DFT results

Within r²SCAN+rVV10, the reaction Si-C + NH3 → Si-NH2 + H-C of one molecule with one Si-C bond in a-SiCN:H with 39 at.% H (modeled as Si36N22C28H54) (at one 1.85 Å bond picked as typical, with the attacked Si bonded to 1 H, 1 N and 2 C, and the leaving C to 1 H and 3 Si at angles of 106°, 110° and 116° to the bond, at the transition state) (remark: the glass is a bond-switching model; other bonds change too) is found to have an imag. freq. (rest of host fixed) of 1309 cm-1, a Si(attacked)–C(leaving) distance of 2.01 Å, a r(Si_attacked–N_molecule) of 1.81 Å, a distance of the transferred hydrogen atom from the molecule's nitrogen atom of 1.51 Å and a C(leaving)–H(transferred) distance of 1.40 Å.
Within detailed balance with unit sticking on rev-vdW-DF2, Hacac adsorbed on Ru/Si-terminated CsCl-type RuSi(110) (Hacac: acetylacetone (enol)) (remark: this method missed its lab check on binding energies) is found to have a log10(kd/s⁻¹) for desorption at 200 °C of 10.7, a log10(kd/s⁻¹) for desorption at 300 °C of 12.2 and a log10(kd/s⁻¹) for desorption at 400 °C of 13.2.
Within harmonic transition-state theory on r²SCAN+rVV10//rev-vdW-DF2, the reaction Co(tmeda)Cl* → CoCl* + tmeda* on Co/Si-terminated CoSi(100) (tmeda: tetramethylethylenediamine) (remark: the same calculation in rev-vdW-DF2 missed its lab check on barriers; the energy of spin polarization is rev-vdW-DF2's; the barrier may be far too high, as the path may not begin at the reactant's lowest pose; DFT didn't follow the whole path; the slab's lower magnetic state isn't used) is found to have a log10(kf/s⁻¹) at 200 °C of 3.9, a log10(kf/s⁻¹) at 300 °C of 5.6, a log10(kf/s⁻¹) at 400 °C of 6.8 and a log10(k_rev/s⁻¹) at 300 °C, per site at unit coverages of 6.6.
Within PBEsol + dilute-defect thermodynamics, silicon antisite on the rhodium site paired with rhodium interstitial in RhSi (P2_13, no. 198) (lowest-energy structure identified) (remark: not checked against measurements) is found to have an E_f^eff (300 °C, stoichiometric) of 5.21 eV, an Arrhenius formation energy at 300 °C in Rh-rich material (0.2 at.% excess Rh) of 6.20 eV and an Arrhenius formation energy at 300 °C in Si-rich material (0.2 at.% excess Si) of 3.89 eV.
Within r²SCAN + spin-orbit coupling, Hf2Ag (I4/mmm, no. 139) (at the r2SCAN equilibrium geometry) is found to have a ballistic conductance per unit area across the (001) plane of 0.301 ×10¹⁵ S/m², a ballistic conductance per unit area across the (100) plane of 0.373 ×10¹⁵ S/m², a ballistic conductance per unit area across the (110) plane of 0.374 ×10¹⁵ S/m², a ballistic conductance per unit area across the (101) plane of 0.366 ×10¹⁵ S/m² and a ballistic conductance per unit area across the (111) plane of 0.372 ×10¹⁵ S/m².
Within harmonic transition-state theory on r²SCAN+rVV10//rev-vdW-DF2, the reaction Ir(Me-amd)* + O* → Ir* + CH3NC(CH3)(O)NCH3* on Ir(111) (Me-amd: N,N'-dimethylacetamidinate) (remark: the same calculation in rev-vdW-DF2 missed its lab check on barriers; the saddle is only one stage's, and another may be higher; DFT didn't follow the whole path) is found to have a log10 k_fwd (s⁻¹ per site, unit coverages) at 200 °C of -6.4, a log10 k_fwd (s⁻¹ per site, unit coverages) at 300 °C of -3.4, a log10 k_fwd (s⁻¹ per site, unit coverages) at 400 °C of -1.4 and a log10(k_rev/s⁻¹) at 300 °C, per site at unit coverages of 8.9.
Within HSE06 hybrid DFT, oxygen vacancy (V_O) in amorphous indium gallium zinc oxide with In:Ga:Zn = 3:1:1 (mean over 3 sampled sites with 2 In + 1 Ga around O, Fermi level at the conduction band bottom, relative to ½O2) (remark: a learned potential made the glass; not checked against measurements; some of its traps are shallow in r2SCAN, and may ionise in a larger cell) is found to have an E_form, charge state 0 of 3.31 eV.
Interstitial Ir in diamond cubic Si (Fd-3m) (in its lowest form at each charge) was studied in HSE06 hybrid DFT (remark: the spin is unsure), where its defect level E(+1/0) − Ev, hydrostatic strain with ΔV/V₀ = -1.5% equals 0.288 eV, its defect level E(+1/0) − Ev, hydrostatic strain with ΔV/V₀ = +1.5% equals 0.323 eV, its ε(+1/0) − E_VBM at -2% (001) biaxial strain, lowest-energy orientation equals 0.239 eV, its ε(+1/0) − E_VBM at +2% (001) biaxial strain, lowest-energy orientation equals 0.196 eV, its (+1/0) charge transition level above the VBM at -1% strain under uniaxial stress along [110], most favorable defect orientation equals 0.260 eV and its (+1/0) charge transition level above the VBM at +1% strain under uniaxial stress along [110], most favorable defect orientation equals 0.295 eV.
The reaction O-H* + HfCl4 → O-HfCl3* + HCl at a full inhibitor layer of aniline (bound by aniline + OH* → C6H6N* + H2O; 4.2 per nm²) on Cu2O(100) with 5.6 bridging OH/nm² (model of native copper oxide) (1.43 nm² periodic slab, gas held at 10 Pa) was studied in transition-state theory on r²SCAN+rVV10 (remark: not checked against measurements; with estimated vibrations), where its log10 of net reaction events per site per second at 150 °C, disregarding competing reactions equals -15.9, its log10 of net reaction events per site per second at 250 °C, disregarding competing reactions equals -12.9 and its log10 of net reaction events per site per second at 350 °C, disregarding competing reactions equals -10.8.
Within scalar-relativistic PBE0, a free pair of neutral neon and sodium atoms (lowest-energy spin-unrestricted solution found) (remark: unlike r2SCAN's) is found to have a net number of unpaired electrons at 0.5 Å of 1.
Within PBE0-D3(BJ)//ωB97X-D3(BJ), dissociative attachment of an electron to an isolated SnCl2(thf) molecule to give atomic chlorine and a SnCl(thf)⁻ anion made up of loosely bound fragments (thf: tetrahydrofuran) (remark: not checked against measurements) is found to have a thermodynamic threshold energy at 0 K of 3.05 eV.
HfCl4 adsorbed on a full inhibitor layer of 2,2,6,6-tetramethyl-3,5-heptanedione (enol) (bound by Hthd + OH* → C11H19O2* + H2O; 1.7 per nm²), less one molecule per cell, on amorphous HfO2 with 6.7×10¹⁴ OH/cm² (1.19 nm² supercell) was studied in r²SCAN+rVV10 (remark: not checked against measurements; one patch of a glass that a learned potential made), where its adsorption energy for molecular (undissociated) adsorption, negative if favorable equals -2.67 eV.